Computed values

Crystal  Space group  System  Functional  Remark  Result
triclinic magnesium molybdate (MgMoO4)  P-1, triclinic  -  r²SCAN+U  -  magnetization M 0.00 μB/atom
tetragonal Na4CaBi2(1 1 0) surface  I-42d, tetragonal  -  r²SCAN+rVV10  perhaps lowered by a distortion  surface energy 0.33 J m⁻²
rhombohedral Ge4Te3S  R-3m, rhombohedral  temperature: 300  Boltzmann equation in r²SCAN+rVV10  -  lattice thermal conductivity (κxx + κyy + κzz)/3 at 300 K (r2SCAN, BTE) 2.76 W m⁻¹ K⁻¹; lattice thermal conductivity along the least conductive direction at 300 K (BTE, r2SCAN) 0.59 W m⁻¹ K⁻¹; max-to-min anisotropy ratio of the phonon thermal conductivity at 300 K from r²SCAN BTE calculations 6.47; mean relative spectral width of the phonon modes at 300 K from Boltzmann transport theory at the r²SCAN level 2.23 %; coherence fraction κC/(κP + κC) at 300 K from r2SCAN BTE calculations 7.03 %
monoclinic Na3Li2Cu3Ti4O12  C2/m, monoclinic  -  r²SCAN+U  -  bulk modulus K 111 GPa
Mn2ZrAl  Fm-3m  -  r2SCAN  -  rigidity modulus 50 GPa; elastic modulus (E) 125 GPa
orthorhombic CdZnAsI  Pna21, orthorhombic  -  r²SCAN+rVV10  -  formation energy per atom -0.36 eV/atom
Mg6ZnBe5Si6O24  P1  -  HSE06  -  theoretical bandgap energy 6.53 eV
rhombohedral In3GaS4  R3m, rhombohedral  bands: hse06, direction: fastest, kelvin: 300, field: 100, length: 50  ensemble Monte Carlo (on r²SCAN's valleys corrected by HSE06)  -  maximum electron drift velocity 1.03 10⁷ cm/s; field required for 90% of maximum electron velocity 32 kV/cm; (v_peak − vd(2E_peak))/v_peak for electrons 8 %; drift velocity of electrons in an electric field of 100 kV/cm 0.96 10⁷ cm/s; mean electron energy ⟨E⟩ (F = 100 kV/cm) 0.254 eV; electron ⟨v⟩ over the first 50 nm travelled at F = 100 kV/cm 1.38 10⁷ cm/s
monoclinic Ag4ZnP12  P21/c, monoclinic  -  r2SCAN  -  magnetization M 0.00 μB/atom
antiperovskite Mn3HgN  -  -  r2SCAN  -  formation energy per atom -0.33 eV/atom
zinc-blende gallium arsenide  -  -  phonons at Γ and the response to a field (r²SCAN)  -  static dielectric constant used in AMSET 13.6; effective polar phonon energy 36 meV
PtS2  P63mc  -  r²SCAN+rVV10  -  rigidity modulus 30 GPa; elastic modulus (E) 76 GPa